First-principles data

Calculations on ordered Hf<sub>0.25</sub>Zr<sub>0.5</sub>Ti<sub>0.25</sub>O<sub>2</sub> in Pm, #6 (+2.4% shear strain between [010] and [100]) with r2SCAN yield a calculated band gap of 2.71 eV.